Calculated properties

We ran r2SCAN+rVV10, Reuss's bound at 300 K on wurtz-stannite Cu$_{2}$CdSiSe$_{4}$ and found that its B$_{R}$ (300 K, r2SCAN) is 66.8 GPa.
We ran r2SCAN, Reuss's bound at 300 K on rhombohedral ZrTaC$_{2}$ (R$\bar{3}$m) and found that its B$_{R}$ (300 K, r2SCAN) is 274.7 GPa.
We ran r2SCAN+rVV10, Reuss's bound at 300 K on ZnGa2SiAs4 (I-42m) and found that its B$_{R}$ (300 K, r2SCAN) is 75.1 GPa.
When hexagonal Hf$_{3}$Nb$_{2}$Ga$_{3}$ (P6$_{3}$/mcm) is calculated with r2SCAN, Reuss's bound at 300 K, the B$_{R}$ (300 K, r2SCAN) is 142.1 GPa.
We ran r2SCAN, Reuss's bound at 300 K on orthorhombic MgNb$_{2}$O$_{6}$ (Pbcn) and found that its B$_{R}$ (300 K, r2SCAN) is 143.5 GPa.
We ran r2SCAN, Reuss's bound at 300 K on tetragonal ZrAgIn$_{2}$ (P4/mmm) and found that its B$_{R}$ (300 K, r2SCAN) is 90.7 GPa.